First-principles data

YV2CoH6 (Amm2), on the lattice of ScV2CoH6
functional: DFT-LDA
mean distance to the nearest neighbour: 1.664 Å
mean distance from the Y site to its 7 nearest neighbours: 2.109 Å

SnO (tin(II) oxide), 2D slab, +2% biaxial strain in its plane
functional: GGA-PBE
mean distance to the nearest neighbour: 2.275 Å
height between the outermost atoms: 2.305 Å
shortest distance from O to its first shell of neighbours: 2.275 Å
longest distance from O to its first shell of neighbours: 2.275 Å

SbFeNi2O6 (R3), +2% biaxial strain in the (0001) plane, other dimensions held
functional: GGA-PBE
mean distance to the nearest neighbour: 1.995 Å
shortest distance from O to its first shell of neighbours: 1.965 Å
longest distance from O to its first shell of neighbours: 2.241 Å

ordered Sc0.5Al0.5N (R-3m), +2% biaxial strain in the (0001) plane, other dimensions held
functional: DFT-LDA
mean distance to the nearest neighbour: 2.135 Å
shortest distance from N to its first shell of neighbours: 2.092 Å
longest distance from N to its first shell of neighbours: 2.199 Å

SnSeTe, 2D slab
functional: GGA-PBEsol
mean distance to the nearest neighbour: 2.853 Å
height between the outermost atoms: 4.047 Å
lattice constant a: 3.650 Å
mean distance from the Sn site to its 6 nearest neighbours: 2.933 Å

VSSe, 2D slab
functional: GGA-PBEsol
mean distance to the nearest neighbour: 2.381 Å
height between the outermost atoms: 3.070 Å
lattice constant a: 3.205 Å
mean distance from the V site to its 6 nearest neighbours: 2.406 Å

Hf3S5Te, 2D slab, +1.5% biaxial strain in its plane
functional: GGA-PBE
mean distance to the nearest neighbour: 2.604 Å
height between the outermost atoms: 3.276 Å
shortest distance from S to its first shell of neighbours: 2.564 Å
longest distance from S to its first shell of neighbours: 2.571 Å

PtBi (platinum monobismuthide) (P6_3/mmc), on the lattice of PtSn
functional: GGA-PBEsol
mean distance to the nearest neighbour: 2.731 Å
mean distance from the Bi site to its 6 nearest neighbours: 2.743 Å